First-principles data

crystal; symmetry; case; theory; remark; result
InGaZnO₄ (amorphous, low density, 5.53 g/cm³); -; "O atom (neighbours Ga at 1.94 Å (which has 4 O), Ga at 1.98 Å (4 O), Zn at 2.03 Å (4 O), In at 2.32 Å (4 O); 3.52 Å from the defect) at an O vacancy holding one H (charge 0; as H on metal; the missing O was bonded to 1 In and 2 Ga; nearest metals Ga at 1.7 Å, In at 2.3 Å, Ga at 2.5 Å, Ga at 3.5 Å and Zn at 3.6 Å)"; LAK on r²SCAN geometries; "a learned potential made the glass; it may ionize in a larger cell; this form is never the stable one in HSE06"; "s-orbital spin population in the atom's PAW sphere 0.011 electrons; p-electron spin moment of the atom within its PAW sphere 0.060 electrons"
reaction Ti(CH3CH(CH3)O)4* → Ti(CH3CH(CH3)O)3(CH3C(CH3)O)* + H* on Al-terminated Al3Ti(110); -; -; harmonic transition-state theory on rev-vdW-DF2; "this method missed its lab check on barriers; a lower minimum than the products' lies just after the saddle"; log10 k_b (s⁻¹ per site, unit coverages) at 300 °C 3.6
Ru; P63/mmc; adsorbed atomic O on the (0001) surface, unreconstructed, with the B step (close-packed, with a triangular microfacet), on the vicinal (01-19) surface with terraces 10.5 Å wide on average, between A and B steps in turn, one O per 8.1 Å of step, with O at the step, bonded to 2 Ru of the step's edge; DFT (PBEsol); -; "height relative to the unrelaxed step edge 1.03 Å; lateral distance from the unrelaxed step edge (positive towards the lower terrace) 0.55 Å; shortest oxygen-ruthenium distance 1.88 Å"
amorphous In-Ga-Zn-O (In:Ga:Zn = 2:1:1); -; "O atom (bonded to 3 In and 1 Zn; 3.12 Å from the defect) at an O vacancy holding one H (charge +1; as H on metal; the missing O was bonded to 3 In and 1 Zn; nearest metals Zn at 1.9 Å, In at 2.1 Å, In at 2.5 Å, In at 2.6 Å and Zn at 3.5 Å)"; DFT (r2SCAN); "not checked against measurements; a learned potential made the glass; without the cell's charged background, about 0.2 eV higher per unit of positive charge; with the core hole its sign may differ"; "O 1s XPS binding energy shift (initial-state approximation) referenced to the mean of all O sites in the defect-free film 0.05 eV; change in the atom's initial-state O 1s binding energy on introducing the defect 0.11 eV"
free-standing (101) slab of polar orthorhombic (Pca21) ZrO₂ with 8 cation layers; -; biaxially strained by +1.5%, positive and negative faces capped with OH⁻ and H⁺ respectively, 1 of each per 38 Å² cell, polar axis [001]; LDA on r²SCAN+rVV10 geometries; not checked against measurements; "specific surface energy (mean of both faces, relative to the equally strained crystal and free H2O at 0 K) 1.3 J m-2; energy relative to the bulk monoclinic (P21/c) phase without strain and free H2O at 0 K 458.2 meV per cation; bulk energy change from the unstrained monoclinic (P21/c) phase to the parent crystal at the slab's strain 77.5 meV per cation; formation energy per pair of surface charges from the clean film and H₂O (negative when energetically favoured) -3.103 eV"
gaseous In(SiMe3)Cl; -; name: chloro(trimethylsilyl)indium; ωB97M-V//ωB97X-D3(BJ); not checked against measurements; adiabatic electron affinity E_ea 1.93 eV
CH₃CHCH₂ adsorbed on the W (110) facet; -; -; optB88-vdW//rev-vdW-DF2; the same calculation in rev-vdW-DF2 missed its lab check on binding energies; "adsorption Gibbs free energy ΔG_ads(T, p) at T = 200 °C and p = 10 Pa, harmonic approximation -0.41 eV; adsorption Gibbs free energy ΔG_ads(T, p) at T = 300 °C and p = 10 Pa, harmonic approximation -0.13 eV; adsorption Gibbs free energy ΔG_ads(T, p) at T = 400 °C and p = 10 Pa, harmonic approximation 0.14 eV"
gas-phase dissociative ionization e⁻ + c-C4HF7 → c-C4F7⁺ + H + 2 e⁻; -; parent molecule: heptafluorocyclobutane; B2GP-PLYP-D3(BJ)//ωB97X-D3(BJ); this method's mean absolute error is over its lab check's limit; reaction threshold energy from thermochemistry at 0 K 14.32 eV
first transition state in the aqueous cleavage of the Si-O bond of Si(OH)3-OCH3 (a cluster model of deposited SiO2) by water; -; "3 further explicit waters, in pure water, associative path; at this point: Si-O forms"; B3LYP-D4/C-PCM; -; "r(Si–O_leaving) 1.677 Å; magnitude of the imaginary frequency ν‡ 135 cm^-1; forming Si–O bond distance 2.219 Å; attack angle relative to the bond to the leaving group 175 degrees"
Si₂N₂O layer on the (001) surface of silicon; -; mean line of the regular Si atoms inside the Si in a stack; PBEsol on HSE06 geometries; "one small model of the interface; the frozen core made Si's shifts 12% too large in test molecules"; atom-to-atom standard deviation σ of the Si 2p chemical shift (initial state) 0.12 eV
dissociation step *Rh(C₂H₄)(PF₃)₂ → *Rh(PF₃)₂ + *C₂H₄ on the (111) facet of Rh; -; -; optB88-vdW//rev-vdW-DF2; the same calculation in rev-vdW-DF2 missed its lab check; activation energy (E_a) relative to the adsorbed reactant state 0.48 eV
SiF₂ precursor or reactant on an unpassivated α-Al₂O₃(0001) surface; -; intact molecule, surface coverage 0.73 nm^-2; RPBE-D3//r²SCAN+rVV10; "not checked against measurements; partly dissociated, with a bond stretched by over 18%; at best metastable, as a reacted form is lower in r2SCAN+rVV10"; ΔE_ads (negative means binding) -1.67 eV
the reaction Al(CH3CH(CH2)CH3)3Cl* + ScCl2* → Al(CH3CH(CH2)CH3)2Cl* + Sc(CH3CH(CH2)CH3)Cl2* on Al/Sc-terminated Al3Sc(111); -; -; optB88-vdW//rev-vdW-DF2; "the same calculation in rev-vdW-DF2 missed its lab check; the saddle is only one stage's, and another may be higher; DFT didn't follow the whole path"; E_TS − E_IS, with the reactants adsorbed separately as the initial state 0.38 eV
tetragonal (P4mm) KNbO₃(001) sandwiched between short-circuited Al(001) electrodes; -; 17 cation planes thick, ending in NbO2, fcc Al strained to fit the film, abrupt single-domain model, at the interface that the polarization points away from; r²SCAN+rVV10; not checked against measurements; "d(outermost film cations–first electrode plane) 2.25 Å; Δz_buckling (first electrode layer) 0.00 Å; net Bader charge on the half of the electrode adjacent to the interface 5.34 e/nm²; avg. Bader charge, outermost film O -1.42 e; greatest out-of-plane protrusion of the film's O atoms past its interfacial cation layer 0.28 Å"
amorphous SiO₂ with 4.1×10¹⁴ OH/cm²; -; "reaction O-H* + Hf(OiPr)4 → O-Hf(OiPr)3* + iPrOH (Hf(OiPr)4 = tetraisopropoxohafnium) at a full inhibitor layer of acetic acid (bound by AcOH + OH* → C2H3O2* + H2O; 3.4 per nm²), 1.45 nm² supercell, gas pressure 10 Pa"; transition-state theory on HSE06-D3(BJ)//r²SCAN+rVV10; "not checked against measurements; from a constrained structure, not a true saddle; one patch of a glass that a learned potential made; the separated products may be too high; the slab has a lower form; the true top may be higher; with estimated vibrations"; "log10 of the net rate per site in s⁻¹ at 150 °C, for this reaction in the absence of competing ones 1.6; log10 of the net rate per site in s⁻¹ at 250 °C, for this reaction in the absence of competing ones 0.3; log10 of the net rate per site in s⁻¹ at 350 °C, for this reaction in the absence of competing ones -0.6"
amorphous MoO3 with 4.1 OH per nm² (a model of molybdenum's native oxide); -; reaction HfCpCl3 → Hf(C5H5)Cl2* + Cl* (HfCpCl3 = trichloro(cyclopentadienyl)hafnium), 1.46 nm² cell; ωB97M-V//r²SCAN+rVV10; "not checked against measurements; one patch of a glass that a learned potential made"; ΔE_rxn (separated reactants → adsorbed products) -0.90 eV
monoclinic hafnium oxide; -; Bᵢ, net magnetization 0 μB (q = +3), 1 μB (q = +2), metastable geometry for q = +3; hybrid DFT (HSE06); "one charge is never the lowest (negative U); the host also self-traps holes; such barriers missed their lab check, and real ones can be far lower"; hole capture barrier E_b (classical, CCD, initial charge state q = +2) 0.75 eV
(110)-stacked superlattice of MgO and CaO, both in the sodium chloride structure; -; 2 and 2 cation planes in turn, stress-free, space group Pmmn, pseudocubic axes a ≤ b, single domain at 0 K and fixed strain; r²SCAN+rVV10 with PBEsol's Born charges and ε∞; "not checked against measurements; r2SCAN+rVV10 misses the rise in permittivity seen in real (Be,Mg)O films"; "relative permittivity perpendicular to the layers, evaluated between ±1 MV/cm 11.9; out-of-plane ΔP at E = 1 MV/cm 0.97 μC cm⁻²; volumetric energy density on charging to 1 MV cm⁻¹ perpendicular to the layer planes 0.48 J/cm³"
dipolar dissociation (DD) of an isolated GaCl₂(NC₄H₈) molecule by electron impact to give GaCl₂⁻ and isomerized NC₄H₈⁺; -; ligand: pyrrolidino; ωB97M-V//ωB97X-D3(BJ); not checked against measurements; reaction threshold energy from thermochemistry at 0 K 5.15 eV
β-ZrF₄ (100) facet; -; reaction Zr* + F* + NH3(g) → Zr(NH2)* + HF(g) at a top Zr atom (originally bonded to 6 F), surface unit cell of 1.54 nm²; rev-vdW-DF2//r²SCAN+rVV10; not checked against measurements; reaction energy of the ligand's uptake 0.84 eV
As_2O≡Ga• defect near the interface of Al₂O₃ on cation-ended In₀.₅Ga₀.₅As(001); -; 0.5 Å into the In0.5Ga0.5As from interface 1, the upper cation-terminated (001) face of In0.5Ga0.5As against Al2O3, total charge +1, reaction: Ga-H → bare Ga + H in a nearby bond; hybrid DFT (HSE06); "one path at one site in one model; the bonds that change differ from those named; a higher saddle may be missing; not checked against measurements"; activation energy of the reverse reaction 0.97 eV
molybdenum; Im3̄m; Al_Mo-N_i pair, 1.83 Å pair in a 108-site cell, 4 host atoms common to both first shells, N–Mo coordination number 5; RPBE on rescaled r²SCAN geometries; "not checked against measurements; the interaction reaches far, so further shells and periodic images may matter"; pair binding energy (positive when binding is favorable) 0.589 eV
Mo3Al; Pm-3n; free-standing 0.48 nm diameter [100] nanowire, 6 atoms per repeat, as Al2Mo4, 300 K, current along the wire; RPBE on rescaled r²SCAN geometries; not checked against measurements; "ballistic conductance 3.96 G₀; conductance per unit cross-section in the ballistic limit 1.64 ×10¹⁵ S/m²; ballistic conductance per area normalized to the bulk value 2.91; bulk-normalized conductivity (CRTA, same τ as bulk) 4.75"
otherwise hydrogen-terminated 4H-SiC(0001) surface with steps one bilayer high; -; reaction SiH2Cl2(g) → SiHCl2* + H* (dissociative adsorption) at two neighbouring atoms of a step's edge (bare C and bare C), surface cell area 2.62 nm²; rev-vdW-DF2//r²SCAN+rVV10; "r2SCAN+rVV10 missed its lab check on barriers; a spin crossing wasn't calculated; its electronic state is in doubt"; "activation barrier from the adsorbed state 0.16 eV; transition-state energy relative to the separated reactants -0.15 eV; reverse reaction barrier 3.56 eV; max(E_j − E_i) over all states i and later states j of the reaction path 0.16 eV"